Calculations on Sc2GaAl3P6 (P31m) with PET-OMat-S+D3(BJ) (machine-learned potential) yield an elastic stiffness coefficient c44 of 19.77 GPa, a frequency of the highest optical mode at Γ in the computed cell of 403.6 1/cm, a ν_VRH of 0.373, a polycrystalline longitudinal elastic wave velocity vl of 6.298 km s⁻¹, an aggregate shear-wave velocity VS of 2.835 km s⁻¹ and a θD from elastic constants of 340.1 K. Calculations on tetragonal ScTiNi2 (P4/mmm) with PET-OMat-S (machine-learned potential) yield an elastic stiffness coefficient c44 of 41.35 GPa, a ν_VRH of 0.346, a polycrystalline longitudinal elastic wave velocity vl of 5.501 km s⁻¹, an aggregate shear-wave velocity VS of 2.671 km s⁻¹ and a θD from elastic constants of 363.9 K. Calculations on Ta3Nb3Ir2 (R32) with MACE-MPA-0 (machine-learned potential) yield an elastic stiffness coefficient c44 of 92.69 GPa, a ν_VRH of 0.348, a polycrystalline longitudinal elastic wave velocity vl of 4.970 km s⁻¹, an aggregate shear-wave velocity VS of 2.400 km s⁻¹ and a θD from elastic constants of 311.2 K. Calculations on rhombohedral Ag3VSSe3 (R3m) with PET-OMAD-S+D3(BJ) (machine-learned potential) yield an elastic stiffness coefficient c44 of 15.82 GPa, a ν_VRH of 0.337, a polycrystalline longitudinal elastic wave velocity vl of 2.854 km s⁻¹, an aggregate shear-wave velocity VS of 1.413 km s⁻¹ and a θD from elastic constants of 161.4 K. With SevenNet-0 (machine-learned potential), we obtain for Sr3PbS4 (P4/mmm) an elastic stiffness coefficient c44 of 17.70 GPa, a ν_VRH of 0.283, a polycrystalline longitudinal elastic wave velocity vl of 4.293 km s⁻¹, an aggregate shear-wave velocity VS of 2.360 km s⁻¹ and a θD from elastic constants of 258.9 K. With PET-OMat-S (machine-learned potential), we obtain for Au5InP (P4/mmm) an elastic stiffness coefficient c44 of 10.41 GPa, a ν_VRH of 0.450, a polycrystalline longitudinal elastic wave velocity vl of 2.876 km s⁻¹, an aggregate shear-wave velocity VS of 0.870 km s⁻¹ and a θD from elastic constants of 110.8 K. With SevenNet-0 (machine-learned potential), we obtain for trigonal LiNaHgF6 (P312) (remark: doubtful: it relaxed to a cell whose proportions differ from the given one's by over 8%) an elastic stiffness coefficient c44 of 6.53 GPa, a ν_VRH of 0.385, a polycrystalline longitudinal elastic wave velocity vl of 3.044 km s⁻¹, an aggregate shear-wave velocity VS of 1.318 km s⁻¹ and a θD from elastic constants of 187.2 K. With MACE-MPA-0 (machine-learned potential), we obtain for BaNi3Cu2 (P6/mmm) an elastic stiffness coefficient c44 of 44.56 GPa, a ν_VRH of 0.310, a polycrystalline longitudinal elastic wave velocity vl of 4.219 km s⁻¹, an aggregate shear-wave velocity VS of 2.214 km s⁻¹ and a θD from elastic constants of 292.3 K. With PBEsol, we obtain for rhombohedral HgAsP (R3m) an elastic stiffness coefficient c44 of 3.88 GPa and a ν_VRH of 0.294. With HSE03, we obtain for cubic PdGaSn (F-43m) an elastic stiffness coefficient c44 of 27.06 GPa, a ν_VRH of 0.377, a polycrystalline longitudinal elastic wave velocity vl of 3.871 km s⁻¹, an aggregate shear-wave velocity VS of 1.719 km s⁻¹ and a θD from elastic constants of 212.5 K. With Stillinger-Weber (force field), we obtain for Cd2Zn2SSe3 (P3m1) an elastic stiffness coefficient c44 of 28.91 GPa, a ν_VRH of 0.276, a polycrystalline longitudinal elastic wave velocity vl of 4.529 km s⁻¹, an aggregate shear-wave velocity VS of 2.518 km s⁻¹ and a θD from elastic constants of 287.6 K. Calculations on tetragonal MnAg2 (P4/nmm) with SevenNet-l3i5 (machine-learned potential) (remark: not the ground state) yield an elastic stiffness coefficient c44 of 40.52 GPa, a ν_VRH of 0.330, a polycrystalline longitudinal elastic wave velocity vl of 3.691 km s⁻¹, an aggregate shear-wave velocity VS of 1.860 km s⁻¹ and a θD from elastic constants of 239.2 K. Calculations on tetragonal SrNi2Si2N (I4/mmm) with MACE-MPA-0 (machine-learned potential) yield an elastic stiffness coefficient c44 of 41.06 GPa, a ν_VRH of 0.303, a polycrystalline longitudinal elastic wave velocity vl of 5.292 km s⁻¹, an aggregate shear-wave velocity VS of 2.814 km s⁻¹ and a θD from elastic constants of 379.7 K. Calculations on hexagonal Ca2Ag8ZnHg (P-6m2) with PET-MAD-S 1.6 (machine-learned potential) yield an elastic stiffness coefficient c44 of 23.67 GPa, a ν_VRH of 0.328, a polycrystalline longitudinal elastic wave velocity vl of 3.541 km s⁻¹, an aggregate shear-wave velocity VS of 1.794 km s⁻¹ and a θD from elastic constants of 217.2 K. Calculations on Ba2Sc2Si2O (I4/mmm) with SevenNet-l3i5 (machine-learned potential) yield an elastic stiffness coefficient c44 of 20.41 GPa, a ν_VRH of 0.249, a polycrystalline longitudinal elastic wave velocity vl of 3.872 km s⁻¹, an aggregate shear-wave velocity VS of 2.239 km s⁻¹ and a θD from elastic constants of 252.3 K. With MACE-MPA-0 (machine-learned potential), we obtain for Ge5SnS5Te (P3m1) (remark: doubtful: it relaxed to a cell whose proportions differ from the given one's by over 8%) an elastic stiffness coefficient c44 of 18.82 GPa, a ν_VRH of 0.293, a polycrystalline longitudinal elastic wave velocity vl of 2.563 km s⁻¹, an aggregate shear-wave velocity VS of 1.387 km s⁻¹ and a θD from elastic constants of 160.7 K. Calculations on rhombohedral Pb4CdTe5 (R-3m) with GFN1-xTB (tight binding) yield an elastic stiffness coefficient c44 of 48.16 GPa, a ν_VRH of 0.338, a polycrystalline longitudinal elastic wave velocity vl of 3.623 km s⁻¹, an aggregate shear-wave velocity VS of 1.791 km s⁻¹ and a θD from elastic constants of 192.8 K. With EAM (force field), we obtain for tetragonal Au5Ni (P4/mmm) an elastic stiffness coefficient c44 of 48.09 GPa, a ν_VRH of 0.408, a polycrystalline longitudinal elastic wave velocity vl of 3.349 km s⁻¹, an aggregate shear-wave velocity VS of 1.320 km s⁻¹ and a θD from elastic constants of 176.7 K. Calculations on Hg3SSe2 (I-4m2) with Stillinger-Weber (force field) yield an elastic stiffness coefficient c44 of 24.66 GPa, a ν_VRH of 0.339, a polycrystalline longitudinal elastic wave velocity vl of 3.218 km s⁻¹, an aggregate shear-wave velocity VS of 1.587 km s⁻¹ and a θD from elastic constants of 176.7 K. Calculations on RhCo2Sn (P4/mmm) with MACE-MPA-0 (machine-learned potential) yield an elastic stiffness coefficient c44 of 96.21 GPa, a ν_VRH of 0.335, a polycrystalline longitudinal elastic wave velocity vl of 4.965 km s⁻¹, an aggregate shear-wave velocity VS of 2.476 km s⁻¹ and a θD from elastic constants of 343.4 K. Calculations on rhombohedral Zr2V3Ir (R-3m) with SevenNet-l3i5 (machine-learned potential) yield an elastic stiffness coefficient c44 of 24.82 GPa, a ν_VRH of 0.455, a polycrystalline longitudinal elastic wave velocity vl of 4.855 km s⁻¹, an aggregate shear-wave velocity VS of 1.403 km s⁻¹ and a θD from elastic constants of 186.6 K. With PBEsol, we obtain for tetragonal AlYPd2 (P4/mmm) an elastic stiffness coefficient c44 of 49.90 GPa, a polarization-averaged intraband plasma energy of 5.897 eV, a bare in-plane plasma frequency ωp,ab of 5.872 eV, a Drude ħω_p (c-axis component) of 5.946 eV, a direction-averaged resistivity scaling figure of merit (ρ0λ) of 9.714 10⁻¹⁶ Ω m² and a basal-plane ρλ of 9.761 10⁻¹⁶ Ω m². With MACE-MPA-0 (machine-learned potential), we obtain for PbBi2ZrO6 (R3) an elastic stiffness coefficient c44 of 15.54 GPa, a ν_VRH of 0.407, a polycrystalline longitudinal elastic wave velocity vl of 2.905 km s⁻¹, an aggregate shear-wave velocity VS of 1.151 km s⁻¹ and a θD from elastic constants of 151.9 K. Calculations on rhombohedral Ge8S3Se4Te (R3m) with PET-MAD-S 1.6 (machine-learned potential) yield an elastic stiffness coefficient c44 of 34.44 GPa, a ν_VRH of 0.218, a polycrystalline longitudinal elastic wave velocity vl of 3.454 km s⁻¹, an aggregate shear-wave velocity VS of 2.074 km s⁻¹ and a θD from elastic constants of 239.3 K. Calculations on LiBrF4 (I-4) with PET-MAD-S 1.6 (machine-learned potential) (remark: doubtful: it relaxed to a cell whose proportions differ from the given one's by over 8%) yield an elastic stiffness coefficient c44 of 4.63 GPa, a ν_VRH of 0.326, a polycrystalline longitudinal elastic wave velocity vl of 3.120 km s⁻¹, an aggregate shear-wave velocity VS of 1.586 km s⁻¹ and a θD from elastic constants of 215.6 K. With PET-MAD-S 1.6+D3(BJ) (machine-learned potential), we obtain for tetragonal Rb2GeF4Br2 (I4/mmm) an elastic stiffness coefficient c44 of 1.41 GPa, a ν_VRH of 0.405, a polycrystalline longitudinal elastic wave velocity vl of 2.610 km s⁻¹, an aggregate shear-wave velocity VS of 1.042 km s⁻¹ and a θD from elastic constants of 121.3 K. Calculations on hexagonal MgRuAs (P-62m) with MACE-MPA-0 (machine-learned potential) yield an elastic stiffness coefficient c44 of 38.00 GPa, a ν_VRH of 0.343, a polycrystalline longitudinal elastic wave velocity vl of 5.289 km s⁻¹, an aggregate shear-wave velocity VS of 2.587 km s⁻¹ and a θD from elastic constants of 344.1 K. Calculations on LuCuO2 (R-3m) with MACE-MPA-0 (machine-learned potential) yield an elastic stiffness coefficient c44 of 21.39 GPa and a ν_VRH of 0.352. With PET-OMat-S (machine-learned potential), we obtain for rhombohedral Ti2WB6 (R-3m) an elastic stiffness coefficient c44 of 228.6 GPa, a ν_VRH of 0.170, a polycrystalline longitudinal elastic wave velocity vl of 8.718 km s⁻¹, an aggregate shear-wave velocity VS of 5.496 km s⁻¹ and a θD from elastic constants of 879.8 K. Calculations on face-centered cubic palladium with LDA yield an elastic stiffness coefficient c44 of 91.05 GPa, a ν_VRH of 0.376, a polycrystalline longitudinal elastic wave velocity vl of 5.001 km s⁻¹, an aggregate shear-wave velocity VS of 2.233 km s⁻¹ and a θD from elastic constants of 309.5 K. When Pd (Fm-3m) is measured, the C44 is 71.7 GPa (single crystal, 300 K, adiabatic), the Poisson's ratio is 0.39 (296 K, annealed), the longitudinal speed of sound is 4540 m/s (fcc, 293 K), the transverse speed of sound is 1.958 km/s (298 K, quasi-isotropic) and the Debye temperature is 275 K (fcc, calorimetric, approximate). Calculations on tetragonal YNb2Ru3 (P4/mmm) with PET-OMat-S (machine-learned potential) yield an elastic stiffness coefficient c44 of 50.38 GPa, a ν_VRH of 0.330, a polycrystalline longitudinal elastic wave velocity vl of 4.946 km s⁻¹, an aggregate shear-wave velocity VS of 2.494 km s⁻¹ and a θD from elastic constants of 320.7 K. Calculations on La3As2Sb (P-3m1) with MACE-MPA-0 (machine-learned potential) yield an elastic stiffness coefficient c44 of 48.58 GPa, a ν_VRH of 0.232, a polycrystalline longitudinal elastic wave velocity vl of 4.217 km s⁻¹, an aggregate shear-wave velocity VS of 2.490 km s⁻¹ and a θD from elastic constants of 259.9 K.